First-principles data

compound, symmetry, case, functional, remark, result
Ba2MgAu4Zn3, P-4m2, -, PBEsol, -, density of states within about 0.4 eV of the Fermi level 0.511 states/eV per atom
Zr4CuP, P4/mcc, "C substituting for P, on 1 of 4 sublattice sites", HISS, -, density of states within about 0.4 eV of the Fermi level 0.679 states/eV per atom
LiCdTi2Al2Ga2, Fmm2, -, r2SCAN, -, density of states within about 0.4 eV of the Fermi level 0.360 states/eV per atom; energy of mixing from CdTiAlGa and LiTiAlGa in the Pmm2 structure 2.765 meV/atom
IrRhCoAl3, P4mm, "Pt substituting for Ir, on 1 of 4 sublattice sites", BLYP, -, density of states within about 0.4 eV of the Fermi level 0.361 states/eV per atom; spin polarisation near the Fermi level 10.45 %; net spin moment of the cell 1.56 μB; largest spin moment on one atom 0.465 μB
Zr3FeAl3Si2, P31m, "neutral antisite Fe on the Si sublattice, calculated in a cell of 27 atoms", r2SCAN, -, density of states within about 0.4 eV of the Fermi level 0.430 states/eV per atom
Ru3IrCo3, P3m1, "Ni substituting for Co (site 1 of 6), 16.7% Ni doping", PBEsol, -, density of states within about 0.4 eV of the Fermi level 1.078 states/eV per atom; spin polarisation near the Fermi level -8.57 %; net spin moment of the cell 7.487 μB; largest spin moment on one atom 1.728 μB
B33 ZrAl, -, "Ta substituting for Zr, on 1 of 12 sublattice sites", HISS, -, density of states within about 0.4 eV of the Fermi level 0.431 states/eV per atom
scheelite-type potassium tetraoxoruthenate(VII), -, "Cs substituting for K, on 1 of 4 sublattice sites", PBEsol, -, density of states within about 0.4 eV of the Fermi level 0.597 states/eV per atom; spin polarisation near the Fermi level 43.84 %; net spin moment of the cell 3.994 μB; largest spin moment on one atom 0.411 μB
Mg2Sc3Ag3, C2/m, "neutral Sc monovacancy (next to 8 Ag and 6 Sc), calculated in a cell of 32 atoms", PBEsol, doubtful: it relaxed to a cell whose proportions differ from the given one's by over 8%, density of states within about 0.4 eV of the Fermi level 0.825 states/eV per atom
CuAuSn8, C222, -, LDA, -, density of states within about 0.4 eV of the Fermi level 0.440 states/eV per atom
Ti3Mo2Ni, P4/mmm, -, r2SCAN, -, density of states within about 0.4 eV of the Fermi level 1.052 states/eV per atom
Zr6Ti12O, R-3m, "neutral H at an interstitial site, calculated in a cell of 38 atoms", HSE06, -, density of states within about 0.4 eV of the Fermi level 0.686 states/eV per atom
Sn3Ge2, C2, -, PBEsol, -, density of states within about 0.4 eV of the Fermi level 0.118 states/eV per atom
Mg4IrZn, I4/m, -, HSE06, -, density of states within about 0.4 eV of the Fermi level 0.368 states/eV per atom
1T-VSe2, P-3m1, "In substituting for V, 1 in 9", r2SCAN+D3(BJ), -, density of states within about 0.4 eV of the Fermi level 0.540 states/eV per atom; spin polarisation near the Fermi level 61.89 %
NbWS3Se, P3m1, "neutral S monovacancy (site 1 of 6), calculated in a cell of 48 atoms", GFN1-xTB (tight binding), doubtful: it relaxed to a cell whose proportions differ from the given one's by over 8%, density of states within about 0.4 eV of the Fermi level 0.532 states/eV per atom
L12 VIr3, -, "Cd substituting for vanadium, on 1 of 8 sublattice sites", PBEsol, -, density of states within about 0.4 eV of the Fermi level 0.652 states/eV per atom
Sc4GeAsTe2, P2/m, -, r2SCAN+SOC, -, density of states within about 0.4 eV of the Fermi level 0.343 states/eV per atom
In8GaSn6, R-3, "Cd substituting for In (13-fold site), on 1 of 16 sublattice sites", HSEsol, -, density of states within about 0.4 eV of the Fermi level 0.393 states/eV per atom
NiCuSn2, Pmma, "Li substituting for Ni, on 1 of 8 sublattice sites", PBEsol, -, density of states within about 0.4 eV of the Fermi level 0.467 states/eV per atom
scandium monotelluride (ScTe), P63/mmc, "W substituting for Sc, 25% W doping", revTPSS, -, density of states within about 0.4 eV of the Fermi level 0.651 states/eV per atom
Co3CuS8, R-3, "Ni substituting for Co, 1 in 6", r2SCAN, -, density of states within about 0.4 eV of the Fermi level 0.347 states/eV per atom; spin polarisation near the Fermi level 62.45 %; largest spin moment on one atom 1.044 μB
Ta5Nb3W8, Cmm2, -, r2SCAN, -, density of states within about 0.4 eV of the Fermi level 0.757 states/eV per atom
TiNbPdZn, P4mm, "neutral Pd monovacancy, calculated in a cell of 32 atoms", HISS, -, density of states within about 0.4 eV of the Fermi level 0.518 states/eV per atom
Y2Zn2In, P4/mbm, "neutral C at an interstitial site, calculated in a cell of 30 atoms", MS-PBEl, -, density of states within about 0.4 eV of the Fermi level 0.694 states/eV per atom
Nb5Rh, P2/m, -, PBEsol, -, density of states within about 0.4 eV of the Fermi level 0.837 states/eV per atom; shear modulus (Hill average) 65.49 GPa; Young's modulus (Hill average) 177.4 GPa; Poisson's ratio (Hill average) 0.354; longitudinal speed of sound in a polycrystal 5.562 km/s; transverse speed of sound in a polycrystal 2.644 km/s
Ag4TeSe5, I4/m, "Bi substituting for Se (next to 5 Ag and 1 Te), 1 in 15", r2SCAN+SOC, -, density of states within about 0.4 eV of the Fermi level 0.428 states/eV per atom
NiAu4Cu2, I4/mmm, "neutral Ni monovacancy, calculated in a cell of 28 atoms", vdW-DF-cx, "doubtful: the average over energy may be far from the value at the Fermi level itself, and can even change the other way", density of states within about 0.4 eV of the Fermi level 0.432 states/eV per atom
Hf2Zr2MoC5, R3m, "neutral Zr monovacancy (site 2 of 2), calculated in a cell of 30 atoms", MS-B86bl, -, density of states within about 0.4 eV of the Fermi level 0.389 states/eV per atom
Rh2ZnIn5, P42/m, -, r2SCAN+SOC, -, density of states within about 0.4 eV of the Fermi level 0.312 states/eV per atom
NbS, P-3m1, "F substituting for S, 1 in 18", GFN1-xTB (tight binding), -, density of states within about 0.4 eV of the Fermi level 1.720 states/eV per atom
tantalum disilicide (TaSi2), P3112, "Sc substituting for Ta, on 1 of 9 sublattice sites", r2SCAN+rVV10, -, density of states within about 0.4 eV of the Fermi level 0.256 states/eV per atom